crystal & space group & functional & remark & result \\
\hline
HfRuCuSi2 & I-4m2 & HSE06 & without LO-TO splitting & ω_max(Γ) 529 cm⁻¹ \\
La3AlC & Pm-3m & PET-OMat-S (machine-learned potential) & - & volume 28.1 Å³ per atom \\